First-principles data

Formula & Space group & Case & Method & Remark & Result & experimental value \\
\hline
Al4GaNP4 & Imm2 & -1% uniaxial strain along [001] & DFT (PBEsol) & - & harmonic average of the effective mass of holes over crystal directions 0.445 m_0; strain energy E$_{s}$ 0.481 meV/atom; σ (uniaxial, tension positive) -0.811 GPa & - \\
ordered W$_{2.5}$Mo$_{0.5}$Ni & P$\bar{4}$m2 & - & PET-OMat-S (machine-learned potential) & - & formation energy from the elements 0.12 eV/atom & - \\
YGa$_{3}$ & Pm$\bar{3}$m & biaxially strained by -1% in the (001) plane & DFT-LDA & - & V/N 17.7 A^3/atom & - \\
Zr$_{4}$FeN$_{2}$ & Cmcm & nonmagnetic calculation & HSE06 hybrid DFT & - & electronic density of states near the Fermi level (within about 0.4 eV) 0.360 states/eV per atom & - \\
Sc$_{3}$IrO & R$\bar{3}$c & - & DFT (PBEsol) & - & V/N 15.7 A^3/atom & - \\
Ag$_{6}$AsPO$_{8}$ & R3 & - & r2SCAN meta-GGA & - & harmonic average of the effective mass of holes over crystal directions 2.070 m_0 & - \\
AlGa3Si4O14 & P1 & - & DFT (PBEsol) & - & conduction-band effective mass 0.41 m_0 & - \\
Al$_{2}$Te$_{5}$ & C2/m & - & BLYP & - & electronic density of states near the Fermi level (within about 0.2 eV) 0.456 states/eV per atom & - \\
AlGeSb & P$\bar{3}$m1 & - & LAK & doubtful: it includes the strain energy of another functional's geometry & formation energy from the elements -0.02 eV/atom & - \\
ordered Ba$_{0.5}$Sr$_{0.5}$O & P$\bar{6}$m2 & +2% [11$\bar{2}$0] uniaxial strain, lateral dimensions fixed & rigid-ion Morse (force field) & - & strain energy E$_{s}$ 2.129 meV/atom; σ (uniaxial, tension positive) 1.775 GPa & - \\
MnAl (manganese aluminum) & Pm$\bar{3}$m & - & HSE06 hybrid DFT & - & electronic density of states near the Fermi level (within about 0.2 eV) 0.316 states/eV per atom; spin polarisation in the vicinity of the Fermi level -34.46 %; maximum local spin moment 3.461 Bohr magnetons & MnAl (τ, P4/mmm): ordered moment 1.94 μB (for Mn) \\
CaLa2Nb2O9 & I4/mmm & - & LAK & doubtful: it includes the strain energy of another functional's geometry & formation energy from the elements -3.42 eV/atom & - \\